Zr₂Ru₃Ni intermetallic (space group R3̄m); BEEF-vdW; heat of formation: -0.38 eV/atom
KTlZn2P2 (space group P-3m1), on the lattice of RbTlZn2P2; r²SCAN; G_Hill: 26.35 GPa; Hill-averaged Young's modulus: 64.50 GPa; elastic stiffness coefficient c11: 117.0 GPa; elastic stiffness coefficient c12: 35.67 GPa; elastic stiffness coefficient c13: 9.84 GPa
Zr₄N₄BrClI₂ (space group Ama2); r2SCAN+D3(BJ); mh* (harmonic average over directions): 0.481 m_0; E − E(Fmm2 ordering): -2.370 meV per atom
Ba₆NiCu intermetallic (space group P3̄1c); HSE; DOS within ~0.4 eV of EF: 0.795 states/eV per atom; G_Hill: 7.33 GPa; Hill-averaged Young's modulus: 18.14 GPa; elastic stiffness coefficient c11: 21.35 GPa; elastic stiffness coefficient c12: 6.66 GPa; elastic stiffness coefficient c13: 5.41 GPa
La3YAl2O9 (space group P3m1); r²SCAN; electron effective mass m*: 0.61 m_0
BaZnSb2 (space group P4/nmm); MACE-MPA-0 (machine-learned potential); V/N: 31.2 A^3/atom
Bi2RuFeO6 (space group P4/mmm), at 20 GPa; HSE; maximum spin magnetic moment on a single atom: 4.127 μB
MnTe2 (space group C2/m); HSE; calculated band-gap energy: 0.00 eV